Task: estimate the r2SCAN result for the (11-20) surface of CdIn4As4S (R3m).
Answer: IP 5.22 eV

Task: estimate the r2SCAN result for the (001) surface of Sr2PO3N (Pnma).
Answer: IP 3.18 eV

Q: What does r2SCAN give for the (10-12) surface of SrMgO2 (P3121)?
A: The IP is 3.52 eV.

Task: estimate the r²SCAN+U+rVV10 result for a (10-3)-oriented surface of Ni9O10 (P-1).
Answer: IP 5.45 eV

Task: estimate the r2SCAN result for the (110) surface of Ba2SnS4 (P21/c).
Answer: IP 4.68 eV

Task: estimate the r2SCAN result for the (0001) surface of Sr2Bi2S5 (P-3m1).
Answer: IP 6.90 eV

Q: What does r2SCAN give for a (10-1)-oriented surface of alpha-SrSiO3 (C2/c)?
A: The IP is 6.49 eV.

Task: estimate the r2SCAN result for a (101)-oriented surface of BiCuW2O8 (P-1).
Answer: IP 5.38 eV

Q: What does r2SCAN give for a (100)-oriented surface of Ba4CaCuSi8B4O28 (Fmm2)?
A: The IP is 6.64 eV.

Q: What does r2SCAN give for a (010)-oriented surface of Y2MnFeO6 (P21/c)?
A: The IP is 4.74 eV.

Q: What does r²SCAN+U give for the (0001) surface of NiGeTeO6 (P-31c)?
A: The IP is 7.23 eV.

Task: estimate the r2SCAN result for a (001)-oriented surface of K2LiNbO4 (P21/c).
Answer: IP 5.38 eV